{"formula": "magnesium- and silicon-codoped wurtzite AlN, with 8.33% and 8.33% of cation sites occupied, respectively", "case": "(0001) film at 0% biaxial strain, one quasi-random Al40Mg4Si4N48 cell", "xc": "r2SCAN+rVV10", "average Bader charge of Al [e]": 2.50, "average Bader charge of Mg [e]": 1.69, "average Bader charge of Si [e]": 3.14, "average Bader charge of N [e]": -2.49}
{"formula": "zinc blende AlN doped with 4.17% Yb on the cation sites", "case": "stress-free, one quasi-random Al46Yb2N48 cell", "xc": "r2SCAN+rVV10", "average Bader charge of Al [e]": 2.49, "average Bader charge of Yb [e]": 1.89, "average Bader charge of N [e]": -2.46}
{"formula": "wurtzite-structure AlN with 8.33% of its cation sites occupied by Lu", "case": "(0001) film at -3% biaxial strain, one quasi-random Al44Lu4N48 cell", "xc": "r2SCAN+rVV10", "average Bader charge of Al [e]": 2.50, "average Bader charge of Lu [e]": 1.91, "average Bader charge of N [e]": -2.45}
{"formula": "wurtzite-structure AlN with 16.7% of its cation sites occupied by La", "case": "(0001) film at -3% biaxial strain, one quasi-random Al40La8N48 cell", "xc": "r2SCAN+rVV10", "average Bader charge of Al [e]": 2.49, "average Bader charge of La [e]": 1.79, "average Bader charge of N [e]": -2.37}
{"formula": "rs-AlN with 8.33 cation% Ca and 4.17 cation% V", "case": "stress-free, one quasi-random Al42Ca4V2N48 cell", "xc": "r2SCAN+rVV10", "average Bader charge of Al [e]": 2.53, "average Bader charge of V [e]": 2.05, "average Bader charge of Ca [e]": 1.37, "average Bader charge of N [e]": -2.41}
{"formula": "layered hexagonal (held flat) Al0.67Sc0.33N with Ca on 18.8% of the cation sites and compensating vacancies on 6.25% of the N sites", "case": "stress-free, one quasi-random Al23Sc16Ca9N45 cell", "xc": "r2SCAN+rVV10", "average Bader charge of Al [e]": 2.48, "average Bader charge of Sc [e]": 1.86, "average Bader charge of Ca [e]": 1.41, "average Bader charge of N [e]": -2.21}
{"formula": "monoclinic (P21/c) Hf0.5Zr0.5O2 with Al on 6.25% of the cation sites and compensating vacancies on 1.56% of the O sites", "case": "clamped to the polar phase's (111) plane at -1% biaxial strain, in its own lowest orientation, one quasi-random Hf15Zr15Al2O63 cell", "xc": "r2SCAN+rVV10", "remark": "the monoclinic phase is strongly distorted", "average Bader charge of Al [e]": 2.59, "average Bader charge of Hf [e]": 2.73, "average Bader charge of Zr [e]": 2.69, "average Bader charge of O [e]": -1.37}
{"formula": "planar-constrained hexagonal h-AlN with 8.33% of the cations replaced by Zn and 4.17% by V", "case": "stress-free, one quasi-random Al42Zn4V2N48 cell", "xc": "r2SCAN+rVV10", "average Bader charge of Al [e]": 2.53, "average Bader charge of Zn [e]": 1.17, "average Bader charge of V [e]": 2.02, "average Bader charge of N [e]": -2.39}
{"formula": "wurtzite-structure AlN with 33.3% of its cation sites occupied by Dy", "case": "stress-free, one quasi-random Al32Dy16N48 cell", "xc": "r2SCAN+rVV10", "average Bader charge of Al [e]": 2.48, "average Bader charge of Dy [e]": 1.86, "average Bader charge of N [e]": -2.28}
{"formula": "wurtzite-structure Al0.67Sc0.33N with 8.33% of its cation sites occupied by Ga", "case": "(0001) film at -3% biaxial strain, one quasi-random Al28Sc16Ga4N48 cell", "xc": "r2SCAN+rVV10", "average Bader charge of Al [e]": 2.50, "average Bader charge of Sc [e]": 1.87, "average Bader charge of Ga [e]": 1.64, "average Bader charge of N [e]": -2.21}
{"formula": "Sc-doped rocksalt AlN with 25% of the cation sites substituted", "case": "stress-free, one quasi-random Al36Sc12N48 cell", "xc": "r2SCAN+rVV10", "average Bader charge of Al [e]": 2.53, "average Bader charge of Sc [e]": 1.89, "average Bader charge of N [e]": -2.37}
{"formula": "wurtzite AlN with Ca on 8.33% of the cation sites and Si on 8.33% of the cation sites", "case": "(0001) film at 0% biaxial strain, one quasi-random Al40Ca4Si4N48 cell", "xc": "r2SCAN+rVV10", "average Bader charge of Al [e]": 2.50, "average Bader charge of Ca [e]": 1.42, "average Bader charge of Si [e]": 3.13, "average Bader charge of N [e]": -2.46}
{"formula": "rock-salt AlN with 6.25% Si substitution and 2.08% compensating cation vacancies (both per cation site)", "case": "stress-free, one quasi-random Al44Si3N48 cell", "xc": "r2SCAN+rVV10", "average Bader charge of Al [e]": 2.55, "average Bader charge of Si [e]": 3.16, "average Bader charge of N [e]": -2.53}
{"formula": "P42/nmc-phase HfO2 whose cation sites are 3.12% Al and whose anion sites are 1.56% F", "case": "stress-free, one quasi-random Hf31AlO63F cell", "xc": "r2SCAN+rVV10", "remark": "the tetragonal cell is distorted, and is tetragonal only on average", "average Bader charge of Al [e]": 2.60, "average Bader charge of Hf [e]": 2.73, "average Bader charge of O [e]": -1.37, "average Bader charge of F [e]": -0.88}
{"formula": "wurtzite-structure Al0.75Sc0.25N with 16.7% of its cation sites occupied by Y", "case": "(0001) film at 0% biaxial strain, one quasi-random Al28Sc12Y8N48 cell", "xc": "r2SCAN+rVV10", "average Bader charge of Al [e]": 2.48, "average Bader charge of Y [e]": 1.97, "average Bader charge of Sc [e]": 1.88, "average Bader charge of N [e]": -2.25}
{"formula": "wurtzite-structure Al0.67Sc0.33N with 8.33% of its cation sites occupied by Y", "case": "(0001) film at +3% biaxial strain, one quasi-random Al28Sc16Y4N48 cell", "xc": "r2SCAN+rVV10", "average Bader charge of Al [e]": 2.49, "average Bader charge of Sc [e]": 1.89, "average Bader charge of Y [e]": 1.97, "average Bader charge of N [e]": -2.24}